Sc2GaN3 [P-3m1, No. 164], +1% (0001) biaxial strain by PBEsol -> volume 10.7 A^3/atom
RuPt [Pmmn, No. 59] by SOGGA -> volume 14.0 A^3/atom
SrCaSSe [R3m] by PET-OMat-S+D3(BJ) (machine-learned potential) -> volume 26.1 A^3/atom
MnAlSn [Pnma] by HSE06 -> volume 15.1 A^3/atom
ordered W0.75Mo0.25 [P4/mmm, No. 123] by PET-OMAD-S (machine-learned potential) -> volume 15.6 A^3/atom
AlB3N4 [P-4m2, No. 115], uniaxial strain ε = +1.5% along [110] by WC -> volume 7.0 A^3/atom
CdInGaSe2Te2 [C2] by r2SCAN+SOC -> volume 31.5 A^3/atom
ordered Mg0.5Zn0.5O [R3m, No. 160], +2.4% (10-10) biaxial strain by r2SCAN -> volume 12.1 A^3/atom